Computed values

With PBEsol on rescaled r2SCAN geometries, we obtain for the Ru-F complex formed by replacing two Cu atoms with one Ru and one F in copper (No. 225) (supercell of 108 sites, relaxed pair distance 4.34 Å, unrelaxed 4.37 Å, 1 shared host neighbour) (remark: the same calculation in r2SCAN missed its lab check on indium's pairs in Cu and Ag) an E_bind (> 0 attractive, < 0 repulsive) of 0.029 eV.

Calculations on substitutional Si_Hf defect at the (010) 180° domain wall of Pca2_1 Hf0.5Zr0.5O2 (same tetragonal pattern in both domains, no polar-layer offset, cation species alternating by plane along [001], defect charge 0, site (0, 0, 0) of the nonpolar parent cell, wall area per defect 53 Å²) with HSE06 on r2SCAN+rVV10 geometries (remark: not checked against measurements; the defect partly reverses its neighbours) yield an energy of attraction between the defect and the domain wall (negative if they repel) of 0.847 eV and a magnitude of the defect energy difference between the two domains of 0.001 eV.